Simulation summary

When the coherent twin boundary on (111) in Al3Sc (Pm-3m) (under 3% tensile strain along the plane's normal, counting the work against that constant stress) is calculated with PBEsol on r2SCAN geometries (remark: not checked against measurements), the planar fault energy is 98.1 mJ/m².
We ran r2SCAN+rVV10//rev-vdW-DF2 on Ru(Me-amd)(CO)2 adsorbed on Ru(10-15) (Me-amd: N,N'-dimethylacetamidinate) (remark: the same calculation in rev-vdW-DF2 missed its lab check) and found that its E_form (ref. Ru(s), CH4(g), NH3(g), H2O(g), H2(g)) is 4.62 eV.
We ran RPBE//r2SCAN+rVV10 on the reaction Cl* + H* → HCl(g) (recombinative desorption) at the two atoms of one dimer (Si-Cl and Si-H) on otherwise bare Si(001)-2×1 with one P atom in the nearest like top site that isn't bonded to the site (2.36 nm² cell) (remark: r2SCAN+rVV10 missed its lab check on barriers; no saddle was found) and found that its activation energy is 2.38 eV.
When a Zn atom (bonded to 4 O; 3.78 Å from the defect) at interstitial H (charge -1; as a hydroxyl; nearest metals Zn at 2.3 Å, In at 2.6 Å, In at 2.8 Å, Zn at 2.9 Å and In at 2.9 Å) in amorphous In-Ga-Zn-O (In:Ga:Zn = 5:1:6) is calculated with r2SCAN (remark: such values missed their lab check; a learned potential made the glass; it may ionize in a larger cell; metals trap two of the electrons, and in HSE06 such forms are almost never as stable as charge +1; the sign means little, as η is near 1), the C_Q(⁶⁷Zn) is 12.0 MHz and the asymmetry parameter η of the electric field gradient tensor is 0.95.
When a C atom (in C8H24N4Ta; bonded to 3 H and N, and to W of the surface) of reacted Ta(NMe2)5 (split into C8H24N4Ta (on W) and C2H6N (on W)) on bare W(110) surface (coverage 0.88 per nm²) is calculated with RPBE ΔSCF on r2SCAN+rVV10 geometries (remark: its lab check passed, but had no case like this; other products may be lower), the binding energy of the C 1s photoemission line (zero at the Fermi level, calibrated using one measured line) is 285.38 eV.
We ran rev-vdW-DF2//r2SCAN+rVV10 on AlMe2(OiPr) adsorbed on bare MgO(100) (coverage 0.71 per nm², intact) (remark: not checked against measurements; counts from the monomer, though the vapour can be largely dimers) and found that its adsorption energy, defined as E(adsorbate/surface) − E(surface) − E(free adsorbate) is -2.25 eV.
We ran PBEsol on hexagonal wurtzite ZnO containing magnesium on 25% of cation sites, arranged as whole columns along [0001] (stress-free, Zn36Mg12O48 cell, uniform polarization reversal through the layered hexagonal structure) (remark: the same calculation in r2SCAN+rVV10 missed its lab check; real films switch at far lower fields) and found that its ideal coercive field from the steepest point of the switching energy profile, forward is 16.0 MV/cm and its ideal coercive field from the steepest point of the switching energy profile, backward is 16.0 MV/cm.
We ran RPBE//r2SCAN+rVV10 on the reaction BuSH → SBu* + H* (by S-H scission, on the surface's metal atoms; BuSH = butanethiol) on Cu(100), with half a layer of Cl in fourfold hollows (c(2×2)) (1.01 nm² cell) (remark: r2SCAN+rVV10 missed its lab check on barriers; other bonds change too) and found that its activation energy from the adsorbed state is 2.25 eV and its ΔE‡ relative to the separated reactants is 2.54 eV.
When the reaction Mo(cht)(CO)3 → Mo(cht)(CO)2* + CO* (Mo(cht)(CO)3 = tricarbonyl(cycloheptatriene)molybdenum) at a full inhibitor layer of (dimethylamino)trimethylsilane (bound by SiMe3(NMe2) → SiC5H14N* + ½ H2; 2.0 per nm²), less one molecule per cell, on pristine Mo(110) (1.54 nm² cell) is calculated with optB88-vdW//r2SCAN+rVV10 (remark: not checked against measurements), the adsorbed-product state energy with respect to the isolated reactants is -5.18 eV.
When Ir(CH2CHCH2)(CO) adsorbed on Ir(111) is calculated with optB88-vdW//rev-vdW-DF2 (remark: the same calculation in rev-vdW-DF2 missed its lab check), the ΔE_form (ref. Ir(s), CH4(g), H2O(g), H2(g)) is 3.48 eV.
We ran rev-vdW-DF2//r2SCAN+rVV10 on the reaction Y* + 3 F* + 3 Al(CH3)3(g) → Y vacancy + Y(CH3)3(g) + 3 AlF(CH3)2(g) at a top Y atom (originally bonded to 8 F) on YF3(010) (1.66 nm² cell) (remark: r2SCAN+rVV10 missed its lab check on which materials etch) and found that its overall reaction energy per removed atom is 7.41 eV.
When the reaction SiH2Cl2(g) → SiHCl2* + H* (dissociative adsorption) at the two atoms of one dimer (bare Si and bare Si) on adsorbate-free Si0.25Ge0.75(001)-(2×1) (2.51 nm² cell) is calculated with r2SCAN+rVV10 (remark: one random arrangement of the alloy), the Si-Si internuclear distance across the new bond in the optimized product structure is 2.32 Å and the new H-Si bond length in the product is 1.49 Å.
We ran r2SCAN on molybdenum disilicide (I4/mmm, no. 139) (C11b structure, in uniaxial strain normal to (001), lateral lattice held) and found that its smallest Christoffel matrix eigenvalue ρv² over all directions at 9% tensile strain is 101.9 GPa.
When the etch step (*Si)SiBr3 → *SiBr + SiBr2(g) (SiBr2 leaving; once the site has reacted with 2 HBr) on mono-Br-terminated Si(100)-(2×1) (one Br bonded to each dimer atom) (1.18 nm² cell) is calculated with transition-state theory on rev-vdW-DF2//r2SCAN+rVV10 (remark: r2SCAN+rVV10 missed its lab check on barriers; includes the strain of a crowded layer), the decimal logarithm of the rate constant for surmounting the barrier (s⁻¹) at T = 25 °C is -3.2, the decimal logarithm of the rate constant for surmounting the barrier (s⁻¹) at T = 250 °C is 4.0 and the decimal logarithm of the rate constant for surmounting the barrier (s⁻¹) at T = 600 °C is 7.8.
We ran RPBE//r2SCAN+rVV10 on the removal of one surface atom as AlH3(g) on initially clean RuAl(110) after adsorption of 4.0 H atoms per nm² (1.00 nm² cell) (remark: not checked against measurements; an upper bound; its electronic state is in doubt; r2SCAN+rVV10's magnetism here may be an artefact) and found that its energy cost of removal at the easiest site found, with any ligands abstracted from the surface is 6.05 eV.
When [Sn(C2O4)(OH)2(H2O)2]⁰(aq) (octahedral, singlet, ligand bound by 2 carboxyl O; ligand, in any protonation state: oxalate) is calculated with ωB97M-V/SMD//B3LYP-D4 with 12 explicit outer waters, the total intrinsic atomic orbital (IAO) charge on the outer waters is 0.14 e.